monoclinic HfO$_2$(001) film on an amorphous SiO$_2$ substrate, Hf atom (bonded to 6 O at 1.90 to 2.42 Å; 2.1 Å from the defect's centre; 1.5 Å into the monoclinic HfO2 from the interface) at an O vacancy (charge 0; 3.4 Å into the monoclinic HfO2 from the interface) in a stack
functional: r2SCAN ΔSCF on HSE06 geometries
remark: atoms' shifts narrowly missed their lab check; one small model of the interface; the frozen core made Hf's shifts 21% too large in test molecules
Hf 4f core-level shift relative to the mean binding energy inside the defect-free monoclinic HfO$_2$: -0.96 eV

interstitial H near the Al$_2$O$_3$/Si(001) interface, 1.0 Å into amorphous Al$_2$O$_3$ from interface 2 (lower Si(001)/Al$_2$O$_3$ interface), bonded to 1 O at charge +1 and to 1 Si at charge -1
functional: HSE06
remark: one site in one model; one charge is only metastable; its rebonding leaves an atom further out short of a bond; this method missed its lab check; includes rebonding
vertical trap level E$_T$ − E$_V$(Si) for charge 0 → +1: -0.12 eV
reorganisation energy released in charge state +1 after vertical charge transition from 0: 2.31 eV
mass-weighted distortion ΔQ (+1/0): 5.9 amu^½ Å

InAlP2 (P-4m2) with Si on 6.25% of the Al sites (6.8×10²⁰ cm⁻³), ordered alloy, periodic array of neutral dopants, at the undoped r2SCAN lattice, no spin-orbit coupling
functional: HSE06 on r2SCAN geometries
remark: this method missed its lab check
calculated doping-induced change in the separation of the host-like conduction and valence band edges: -0.034 eV

gas-phase protolysis TaH2Cp2Cl + HCl → TaHCp2Cl2 + H2
functional: transition-state theory with Eckart tunneling on ωB97M-V//ωB97X-D3(BJ)
remark: this method missed its lab check on rates
log10 per-collision reaction probability (HPL, 100 °C): -13.7
log10 per-collision reaction probability (HPL, 200 °C): -11.7
log10 per-collision reaction probability (HPL, 300 °C): -10.3
log10 per-collision reaction probability (HPL, 400 °C): -9.4

reaction Si2Cl6* → 2 SiCl3* on Si-terminated CoSi2(111) precovered with 3.4 acac per nm², 1.49 nm² cell, acac: acetylacetonate
functional: optB88-vdW//rev-vdW-DF2
remark: the same calculation in rev-vdW-DF2 missed its lab check on clean surfaces' barriers; the layer has a lower arrangement that the search missed; counts from the reactant's rearranged layer; the top may be too high, as its layer is in a higher form than the reactant's; the barrier may be too low, as DFT didn't follow the whole path
energy of the activated complex relative to the reactant in the gas phase: 0.29 eV

argutite (GeO$_2$), $\mathrm{Ar_{i}}$ diffusion, path: the lowest for long-range travel along one line, charge 0
functional: r²SCAN
remark: not checked against measurements
minimum eigenvalue of ΔP$_{ij}$ = P$_{ij}$(saddle) − ⟨P$_{ij}$(ground state)⟩, averaged over orientations, P being the elastic dipole tensor (positive for expansion): -5.7 eV
middle principal value of the elastic dipole difference between the transition state and the orientational average of the ground state, positive for expansion: 2.0 eV
largest principal value of the saddle-point elastic dipole tensor relative to the orientationally averaged ground-state dipole tensor (positive for lattice expansion): 11.4 eV

interstitial H in amorphous In-Ga-Zn-O with an In:Ga:Zn atomic ratio of 2:1:1, N = 171 atoms, sample 5, E$_F$ − E$_{CBM}$ = 0, with respect to ½H$_2$
functional: HSE06 (relaxed in HSE06)
remark: a learned potential made the glass; not checked against measurements
formation energy at the energetically preferred site for net charge -1, taking only the hydride form for the -1 state: 0.71 eV

aqueous cleavage of the Ge-Ge bond of Ge(OH)2-Ge on an edge of a ten-atom cage cut from germanium and capped with H, as on a (100) face (a cluster model of germanium) by HF2⁻, with 3 extra explicit water molecules and 1 M etchant, via an associative route
functional: ωB97M-V/SMD//B3LYP-D4
remark: this method missed its lab check
G(reactant complex) − G(separated reactants) at 25 °C: 17.2 kJ/mol
free energy of TS1 (Ge–F formation with H transfer) relative to the isolated reactants at 25 °C: 43.8 kJ/mol
Gibbs free energy at 25 °C of adduct intermediate Int1 referenced to the infinitely separated reactants: 33.8 kJ/mol
ΔG‡ measured from the separated reactants at 25 °C (TS2: Ge–Ge scission and H transfer): 101.6 kJ/mol
ΔG of the second intermediate vs. separated reactants (bond broken, new group bound to the center, 25 °C): 94.5 kJ/mol
free energy at 25 °C of the third activated complex (2 hydrogen transfers) with the separated reactants taken as zero: 115.1 kJ/mol